Computed values

Mo (space group Im-3m), Rh_{Mo} defect / LAK + defect scattering theory / dilute-limit defect resistivity per at.%: 6.26 μΩ cm per at.%
tetragonal (P42/nmc) ZrO2 with Ge on 3.12% of the cation sites and uncompensated vacancies on 3.12% of the O sites, stress-free, one quasi-random Zr31GeO62 cell / r2SCAN+rVV10 / effective number of nearest neighbors of Ge: 2.2 / mean bond distance of Ge to its bonded neighbours: 2.055 Å / effective number of nearest neighbors of Zr: 6.5 / mean bond distance of Zr to its bonded neighbours: 2.147 Å / effective number of nearest neighbors of O: 3.3 / mean bond distance of O to its bonded neighbours: 2.148 Å